DFT results

r2SCAN with semicore states gives a Ga atom (bonded to 4 O at 1.83 to 1.87 Å) in amorphous In-Ga-O with In:Ga = 3:1 (defect-free, quenched sample 5) (remark: such values missed their lab check; a learned potential made the glass) a quadrupole coupling C_Q of ⁷¹Ga of 13.1 MHz.
r2SCAN gives a Ga atom (with a share of the trapped electrons; neighbours O at 1.89, 1.91 and 1.94 Å; nearest metal Zn at 2.56 Å; 1.51 Å from the defect) at an O vacancy with one H 2.1 Å away (charge -1; as H on metal; the missing O was bonded to 1 Ga and 2 Zn; the metals nearest to the vacant site are Ga at 1.5 Å, Zn at 1.6 Å, Zn at 1.9 Å, Ga at 3.3 Å and Zn at 3.4 Å) in amorphous In-Ga-Zn oxide (In:Ga:Zn = 1:1:4) (remark: such values missed their lab check; a learned potential made the glass; it may ionize in a larger cell; metals trap two of the electrons, and in HSE06 such forms are almost never as stable as charge +1) a quadrupole coupling C_Q of ⁷¹Ga of -16.9 MHz and a field-gradient asymmetry η of 0.53.
r2SCAN with semicore states predicts that a Ga atom (bonded to 4 O at 1.81 to 1.89 Å) (the lower in coupling of 2 such) in amorphous Ga-Zn-O with Ga:Zn = 1:1 (defect-free, quenched sample 5) (remark: such values missed their lab check; a learned potential made the glass) has a quadrupole coupling C_Q of ⁷¹Ga of -16.1 MHz.
LAK on r2SCAN geometries gives a Ga atom (bonded to 4 O; to 5 O without the defect; 2.41 Å from the defect) at an O vacancy (charge 0; the missing O was bonded to 1 In and 2 Ga; nearest metals Ga at 1.5 Å, In at 1.9 Å, Ga at 2.4 Å, Ga at 3.3 Å and Ga at 3.7 Å) in amorphous In-Ga-Zn oxide (In:Ga:Zn = 2:3:1) (remark: such values missed their lab check; a learned potential made the glass) a quadrupole coupling C_Q of ⁷¹Ga of -18.9 MHz.
HSE06 on r2SCAN geometries gives a Ga atom (bonded to 4 O; 2.80 Å from the defect) at interstitial H (charge +1; as a hydroxyl; nearest metals Zn at 2.4 Å, Zn at 2.5 Å, Zn at 2.6 Å, Zn at 2.6 Å and Ga at 2.8 Å) in amorphous Ga-Zn oxide (Ga:Zn = 1:5) (remark: such values missed their lab check; a learned potential made the glass) a quadrupole coupling C_Q of ⁷¹Ga of -15.1 MHz.
HSE06 on r2SCAN geometries gives a Ga atom (bonded to 4 O; 2.92 Å from the defect) at interstitial H (charge -1; as H on metal; nearest metals Ga at 1.6 Å, Ga at 2.9 Å, In at 3.0 Å, Zn at 3.5 Å and Ga at 3.5 Å) in amorphous In-Ga-Zn oxide (In:Ga:Zn = 3:2:1) (remark: such values missed their lab check; a learned potential made the glass; usually not the lowest form at this charge; the sign means little, as η is near 1) a quadrupole coupling C_Q of ⁷¹Ga of 16.3 MHz.
r2SCAN predicts that a Ga atom (bonded to 5 O; 3.08 Å from the defect) at interstitial H (charge -1; as H on metal; nearest metals Ga at 1.6 Å, Ga at 1.7 Å, Ga at 2.7 Å, Ga at 3.1 Å and Ga at 3.1 Å) in amorphous In-Ga-O with In:Ga = 1:5 (remark: such values missed their lab check; a learned potential made the glass; usually not the lowest form at this charge) has a quadrupole coupling C_Q of ⁷¹Ga of -5.6 MHz and a field-gradient asymmetry η of 0.40.
HSE06 on r2SCAN geometries gives a Ga atom (bonded to 4 O; 3.35 Å from the defect) at interstitial H (charge +1; as a hydroxyl; nearest metals Ga at 2.3 Å, Ga at 2.7 Å, In at 2.7 Å, Ga at 2.8 Å and Ga at 2.9 Å) in amorphous In-Ga oxide (In:Ga = 1:2) (remark: such values missed their lab check; a learned potential made the glass; includes a lasting rearrangement of the glass) a quadrupole coupling C_Q of ⁷¹Ga of -9.0 MHz.
r2SCAN predicts that a Ga atom (bonded to 4 O; 3.07 Å from the defect) at interstitial H (charge -1; as a hydroxyl; nearest metals Ga at 2.4 Å, Ga at 2.4 Å, Ga at 2.7 Å, Zn at 2.8 Å and Ga at 3.1 Å) in amorphous Ga-Zn-O with Ga:Zn = 2:1 (remark: such values missed their lab check; a learned potential made the glass; metals trap two of the electrons; includes a lasting rearrangement of the glass) has a quadrupole coupling C_Q of ⁷¹Ga of -7.2 MHz and a field-gradient asymmetry η of 0.34.
r2SCAN with semicore states predicts that a Ga atom (bonded to 4 O at 1.84 to 1.87 Å) (the higher in coupling of 2 such) in non-crystalline Ga2O3 (defect-free, quenched sample 5) (remark: such values missed their lab check; a learned potential made the glass) has a quadrupole coupling C_Q of ⁷¹Ga of 16.6 MHz.
LAK on r2SCAN geometries predicts that a Ga atom (bonded to 5 O; 2.08 Å from the defect) at an O vacancy with one H 3.9 Å away (charge -1; as H on metal; the missing O was bonded to 2 Ga and 2 Zn; the metals nearest to the vacant site are Ga at 1.4 Å, Ga at 1.7 Å, Ga at 2.1 Å, Ga at 3.0 Å and Ga at 3.6 Å) in amorphous Ga-Zn-O with Ga:Zn = 5:1 (remark: such values missed their lab check; a learned potential made the glass; metals trap two of the electrons) has a quadrupole coupling C_Q of ⁷¹Ga of -19.3 MHz.
r2SCAN gives a Ga atom (bonded to 4 O; 3.80 Å from the defect) at an O vacancy holding two H (charge 0; as two H on metals; the missing O was bonded to 4 In; nearest metals In at 2.1 Å, In at 2.2 Å, In at 2.4 Å, In at 2.6 Å and In at 3.8 Å) in amorphous In-Ga-Zn oxide (In:Ga:Zn = 3:1:1) (remark: such values missed their lab check; a learned potential made the glass; the structure isn't a minimum in HSE06) a quadrupole coupling C_Q of ⁷¹Ga of 24.4 MHz and a field-gradient asymmetry η of 0.70.
LAK on r2SCAN geometries predicts that a Ga atom (bonded to 5 O; to 6 O without the defect; 2.36 Å from the defect) at an O vacancy (charge 0; the missing O was bonded to 1 In, 1 Ga and 2 Zn; nearest metals Zn at 1.7 Å, In at 1.7 Å, Zn at 1.8 Å, Ga at 2.4 Å and Ga at 3.6 Å) in a-InGaZnO (In:Ga:Zn = 1:4:1) (remark: such values missed their lab check; a learned potential made the glass) has a quadrupole coupling C_Q of ⁷¹Ga of -13.4 MHz.
HSE06 on r2SCAN geometries gives a Ga atom (bonded to 4 O; 3.85 Å from the defect) at an O vacancy holding one H (charge +1; as H on metal; the missing O was bonded to 4 In; nearest metals In at 2.0 Å, In at 2.0 Å, In at 2.3 Å, In at 3.6 Å and In at 3.6 Å) in a-InGaZnO (In:Ga:Zn = 5:1:3) (remark: such values missed their lab check; a learned potential made the glass; the sign means little, as η is near 1) a quadrupole coupling C_Q of ⁷¹Ga of -21.4 MHz.
r2SCAN predicts that a Ga atom (bonded to 4 O; 3.41 Å from the defect) at an O vacancy holding two H (charge 0; as two H on metals; the missing O was bonded to 1 Ga and 3 Zn; nearest metals Ga at 1.8 Å, Zn at 2.1 Å, Zn at 2.2 Å, Zn at 3.1 Å and Zn at 3.2 Å) in amorphous Ga-Zn-O with Ga:Zn = 1:2 (remark: such values missed their lab check; a learned potential made the glass; includes a lasting rearrangement of the glass) has a quadrupole coupling C_Q of ⁷¹Ga of 16.2 MHz and a field-gradient asymmetry η of 0.03.
HSE06 on r2SCAN geometries predicts that a Ga atom (bonded to 4 O; 3.35 Å from the defect) (the higher in coupling of 2 such) at interstitial H (charge -1; as H on metal; nearest metals Ga at 1.8 Å, In at 1.9 Å, Ga at 3.1 Å, Ga at 3.3 Å and Ga at 3.3 Å) in a-InGaZnO (In:Ga:Zn = 1:3:2) (remark: such values missed their lab check; a learned potential made the glass; usually not the lowest form at this charge; includes a lasting rearrangement of the glass) has a quadrupole coupling C_Q of ⁷¹Ga of 14.3 MHz.
LAK on r2SCAN geometries predicts that a Ga atom (bonded to 4 O; 3.18 Å from the defect) at an O vacancy (charge 0; the missing O was bonded to 2 In, 1 Ga and 1 Zn; nearest metals In at 2.3 Å, In at 2.4 Å, Zn at 2.5 Å, Ga at 3.0 Å and Zn at 3.2 Å) in a-InGaZnO (In:Ga:Zn = 2:1:3) (remark: such values missed their lab check; a learned potential made the glass) has a quadrupole coupling C_Q of ⁷¹Ga of 19.2 MHz.
r2SCAN with semicore states predicts that a Ga atom (bonded to 5 O at 1.83 to 2.09 Å) in amorphous In-Ga oxide (In:Ga = 2:1) (defect-free, quenched sample 4) (remark: such values missed their lab check; a learned potential made the glass) has a quadrupole coupling C_Q of ⁷¹Ga of 14.0 MHz.
HSE06 on r2SCAN geometries predicts that a Ga atom (with a share of the trapped electrons; neighbours O at 1.85, 1.93 and 1.94 Å; nearest metal Zn at 2.40 Å; 1.7 Å from the defect) at an O vacancy holding one H (charge -1; as H on metal; the missing O was bonded to 1 In, 1 Ga and 1 Zn; nearest metals Ga at 1.7 Å, Zn at 1.7 Å, In at 2.4 Å, Ga at 2.6 Å and In at 2.9 Å) in amorphous InGaZnO4 (remark: such values missed their lab check; a learned potential made the glass; it may ionize in a larger cell; metals trap two of the electrons, and in HSE06 such forms are almost never as stable as charge +1) has a quadrupole coupling C_Q of ⁷¹Ga of -20.8 MHz and a field-gradient asymmetry η of 0.84.
r2SCAN predicts that a Ga atom (bonded to 4 O; 2.70 Å from the defect) at an O vacancy holding one H (charge +1; as H on metal; the missing O was bonded to 2 Ga and 1 Zn; nearest metals Ga at 1.6 Å, Zn at 2.6 Å, Ga at 2.7 Å, Ga at 2.9 Å and Ga at 3.1 Å) in a-InGaZnO (In:Ga:Zn = 1:2:1) (remark: such values missed their lab check; a learned potential made the glass) has a quadrupole coupling C_Q of ⁷¹Ga of 28.0 MHz and a field-gradient asymmetry η of 0.26.
HSE06 on r2SCAN geometries gives a Ga atom (neighbours O at 1.81, 1.81, 1.91 and 2.00 Å; nearest metal In at 2.85 Å; 2.14 Å from the defect) at an O vacancy (charge +2; the missing O was bonded to 2 In and 1 Ga; nearest metals Ga at 2.1 Å, In at 2.4 Å, In at 2.4 Å, Zn at 2.9 Å and In at 3.5 Å) in a-InGaZnO (In:Ga:Zn = 10:1:1) (remark: such values missed their lab check; a learned potential made the glass; the sign means little, as η is near 1) a quadrupole coupling C_Q of ⁷¹Ga of 40.7 MHz and a field-gradient asymmetry η of 0.99.
HSE06 on r2SCAN geometries predicts that a Ga atom (bonded to 4 O; 3.54 Å from the defect) at an O vacancy holding one H (charge -1; as H on metal; the missing O was bonded to 4 Zn; nearest metals Zn at 1.6 Å, Zn at 1.8 Å, Zn at 1.8 Å, Zn at 2.3 Å and Zn at 3.1 Å) in a-InGaZnO (In:Ga:Zn = 1:3:6) (remark: such values missed their lab check; a learned potential made the glass; metals trap two of the electrons, and in HSE06 such forms are almost never as stable as charge +1) has a quadrupole coupling C_Q of ⁷¹Ga of -7.5 MHz.
r2SCAN predicts that a Ga atom (with a share of the trapped electrons; neighbours O at 1.90, 1.90 and 1.97 Å; nearest metal In at 2.71 Å; 1.44 Å from the defect) at an O vacancy with one H 2.1 Å away (charge -1; as H on metal; the missing O was bonded to 1 In and 2 Ga; the metals nearest to the vacant site are Ga at 1.4 Å, In at 1.7 Å, Ga at 2.5 Å, Ga at 3.4 Å and Ga at 3.4 Å) in amorphous In-Ga-O with In:Ga = 1:1 (remark: such values missed their lab check; a learned potential made the glass; the structure isn't a minimum in HSE06; metals trap two of the electrons, and in HSE06 such forms are almost never as stable as charge +1) has a quadrupole coupling C_Q of ⁷¹Ga of -19.8 MHz and a field-gradient asymmetry η of 0.59.